1. α-cristobalite SiO2(101) with 4.9 single silanols per nm², N atom (in C7H11NZr; bonded to 2 C and Zr; accepting an H bond from O) of the adsorbed product of the step O-Zr(C5H5)(NMe2)2* + H → O-Zr(C5H5)(NMe2)* + HNMe2 (earlier: ZrCp(NMe2)3 binds at O-H and loses NMe2 as HNMe2), coverage 0.61 per nm²: r2SCAN ΔSCF on r2SCAN+rVV10 geometries (remark: not checked against measurements; the product may have lower forms) N 1s XPS peak shift on the binding-energy scale, referenced to the N site bonded to 2 C and Zr in the gas-phase ZrCp(NMe2)3 precursor -0.01 eV, initial-state part of the N 1s shift (relative to N bonded to 2 C and Zr in gaseous ZrCp(NMe2)3) 0.46 eV, final-state (screening) part of the N 1s shift (relative to N bonded to 2 C and Zr in gaseous ZrCp(NMe2)3) -0.47 eV
2. uncovered (0001) face of ruthenium, N atom (in C6H18N3Ti; bonded to 2 C and Ti, and to Ru of the surface; one of 2 alike) of the adsorbed product of the step Ti(NMe2)4 → Ti(NMe2)3* + NMe2*, θ = 0.99 nm⁻²: r2SCAN ΔSCF on r2SCAN+rVV10 geometries (remark: not checked against measurements; the product may have lower forms) N 1s BE shift vs. N bonded to 2 C and Ti in Ti(NMe2)4(g) (adsorbate-free surface WF added) 0.70 eV, initial-state part of the N 1s shift (relative to N bonded to 2 C and Ti in gaseous Ti(NMe2)4, after adding the adsorbate-free surface's work function) 2.85 eV, final-state (screening) part of the N 1s shift (relative to N bonded to 2 C and Ti in gaseous Ti(NMe2)4, after adding the adsorbate-free surface's work function) -2.15 eV
3. H–Si(111) (one Si–H bond per top-layer atom), N atom (in N2, which has no bond to the surface; bonded to N; one of 2 alike) of reacted N2O (split into N2 (with no bond to the surface) and O (on Si)), θ = 0.87 nm⁻²: PBEsol ΔSCF on r2SCAN+rVV10 geometries (remark: not checked against measurements; other products may be lower; less sure, as electrons probably drifted into a level that the hole pulls down; a charge-transfer final state, so the main line may lie higher) N 1s BE shift (reference: N attached to N in N2O vapor) -2.31 eV
4. bare, unpassivated (0001) surface of the α polymorph of Al2O3, N atom (in C2H6N; bonded to 2 C, and to Al of the surface) of the adsorbed product of the step SiMe3(NMe2) → SiMe3* + NMe2*, θ = 0.73 nm⁻²: HSE06 ΔSCF on r2SCAN+rVV10 geometries (remark: not checked against measurements; the product may have lower forms) ΔEB(N 1s) relative to N bound to one Si and 2 C in gaseous (CH3)3SiN(CH3)2 -2.41 eV
5. adsorbate-free (111) surface of CoSi2 with Si/Co/Si as its top three atomic layers, N atom (bonded to 2 C and Hf, and to Si of the surface; one of 3 alike) of intact adsorbed Hf(NMe2)4, θ = 0.91 nm⁻²: RPBE ΔSCF on r2SCAN+rVV10 geometries (remark: not checked against measurements) N 1s CLS (reference: N bonded to 2 C and Hf in gaseous Hf(NMe2)4, adsorbate-free surface WF added) 1.14 eV
6. beta-silicon nitride (P63/m), point defect Pt_Si, charge 0, atom: N with 3 Si at 1.78 to 1.81 Å and 1 Pt at 2.45 Å, 2.5 Å from the defect: PBEsol ΔSCF on r2SCAN geometries (remark: such values missed their lab check) nitrogen 1s core-electron binding energy minus its value at the same site in the defect-free lattice 0.89 eV, ΔEB(N 1s) relative to the perfect-crystal N site average 0.99 eV
7. Mo(110), with half a layer of O in threefold hollows (2×1), N atom (in C3H3N2; bonded to H and 2 C) of reacted imidazole (split into C3H3N2 (on Mo) and H (on Mo)), coverage 0.89 per nm²: r2SCAN ΔSCF on r2SCAN+rVV10 geometries (remark: not checked against measurements; other products may be lower) core-level N 1s binding-energy shift (relative to N bonded to H and 2 C in gaseous imidazole, after adding the adsorbate-free surface's work function) -1.49 eV, initial-state part of the N 1s shift (relative to N bonded to H and 2 C in gaseous imidazole, after adding the adsorbate-free surface's work function) 1.20 eV, final-state (screening) part of the N 1s shift (relative to N bonded to H and 2 C in gaseous imidazole, after adding the adsorbate-free surface's work function) -2.69 eV
8. pristine C54 TiSi2(001), N atom (bonded to O and N, and to Si and Ti of the surface) of intact adsorbed N2O, θ = 0.64 nm⁻²: PBEsol ΔSCF on r2SCAN+rVV10 geometries (remark: not checked against measurements; the thin slab distorts; the surface is metastable, as it has a lower form; at best metastable, as a reacted form is lower) core-level N 1s binding-energy shift (relative to N bonded to N and O in gaseous N2O, after adding the adsorbate-free surface's work function) -8.37 eV
9. hydroxylated (-111) surface of monoclinic HfO2 with 2.3 terminal and 2.3 bridging OH groups per nm², N atom (bonded to 2 C and Si, and to Hf of the surface) of intact adsorbed trimethyl(pyrrolidino)silane, θ = 0.76 nm⁻²: r2SCAN ΔSCF on r2SCAN+rVV10 geometries (remark: not checked against measurements) core-level N 1s binding-energy shift (relative to N bonded to 2 C and Si in gaseous SiMe3(NC4H8)) 0.59 eV, initial-state part of the N 1s shift (relative to N bonded to 2 C and Si in gaseous SiMe3(NC4H8)) 1.99 eV, final-state (screening) part of the N 1s shift (relative to N bonded to 2 C and Si in gaseous SiMe3(NC4H8)) -1.40 eV
10. bare amorphous InGaZnO4, N atom (in C2H6N; bonded to 2 C, and to Ga of the surface) of reacted ZrCp(NMe2)3 (split into C9H17N2Zr (on O and Zn) and C2H6N (on Ga)), coverage 0.86 per nm²: r2SCAN ΔSCF on r2SCAN+rVV10 geometries (remark: not checked against measurements; one small patch, and a learned potential made the glass; other products may be lower) N 1s XPS peak shift on the binding-energy scale, referenced to the N site bonded to 2 C and Zr in the gas-phase ZrCp(NMe2)3 precursor 0.87 eV, initial-state part of the N 1s shift (relative to N bonded to 2 C and Zr in gaseous ZrCp(NMe2)3) 1.70 eV, final-state (screening) part of the N 1s shift (relative to N bonded to 2 C and Zr in gaseous ZrCp(NMe2)3) -0.83 eV
11. uncovered (111) face of rhodium, N atom (bonded to H, C and N, and to Rh of the surface) of intact adsorbed benzotriazole, θ = 1.01 nm⁻²: r2SCAN ΔSCF on r2SCAN+rVV10 geometries (remark: not checked against measurements) core-level N 1s binding-energy shift (relative to N bonded to H, C and N in gaseous benzotriazole, after adding the adsorbate-free surface's work function) -1.54 eV, initial-state part of the N 1s shift (relative to N bonded to H, C and N in gaseous benzotriazole, after adding the adsorbate-free surface's work function) 1.47 eV, final-state (screening) part of the N 1s shift (relative to N bonded to H, C and N in gaseous benzotriazole, after adding the adsorbate-free surface's work function) -3.01 eV
12. polar-oriented GaN with SiO2 overlayers, N atom (bonded to 4 Ga at 1.89 to 2.17 Å; 1.9 Å from the defect's centre; 1.2 Å into the GaN from the interface at the Ga face (0001) of GaN) at a Ga dangling bond (backed by three N) (charge +1; 1.1 Å into the GaN from the interface at the Ga face (0001) of GaN) in a stack: PBEsol ΔSCF on HSE06 geometries (remark: atoms' shifts narrowly missed their lab check; one small model of the interface) N 1s XPS chemical shift relative to the average binding energy inside defect-free GaN 1.00 eV, N 1s ΔBE (initial-state part, ref. mean BE inside GaN without the defect) 1.18 eV, final-state contribution to the N 1s binding-energy shift relative to the mean line inside defect-free GaN -0.18 eV